Simulation summary

When zinc-blende BP (space group F-43m) (carriers: holes, per-atom: 0.1) is calculated with PBEsol, the superconducting temperature with 0.1 holes per atom is 1.5 K, the superconducting temperature by anisotropic theory with 0.1 holes per atom is 1.4 K, the electron-phonon coupling λ with 0.1 holes per atom is 0.37 and the logarithmic mean energy of the phonons that couple with 0.1 holes per atom is 57.7 meV.
We ran PBEsol on RuAsSe (space group No. 14) (carriers: holes, per-atom: 0.1) and found that its superconducting temperature with 0.1 holes per atom is 4.6 K, its superconducting temperature by anisotropic theory with 0.1 holes per atom is 5.1 K, its electron-phonon coupling λ with 0.1 holes per atom is 0.59 and its logarithmic mean energy of the phonons that couple with 0.1 holes per atom is 19.5 meV.
When α-cadmium diphosphide (carriers: holes, per-atom: 0.1) is calculated with PBEsol, the superconducting temperature with 0.1 holes per atom is 16.4 K, the superconducting temperature by anisotropic theory with 0.1 holes per atom is 17.4 K, the electron-phonon coupling λ with 0.1 holes per atom is 1.21 and the logarithmic mean energy of the phonons that couple with 0.1 holes per atom is 14.7 meV.
When Hg2CdS3 (space group C2) (carriers: holes, per-atom: 0.1) is calculated with PBEsol, the superconducting temperature with 0.1 holes per atom is 1.5 K, the superconducting temperature by anisotropic theory with 0.1 holes per atom is 1.7 K, the electron-phonon coupling λ with 0.1 holes per atom is 0.73 and the logarithmic mean energy of the phonons that couple with 0.1 holes per atom is 3.9 meV.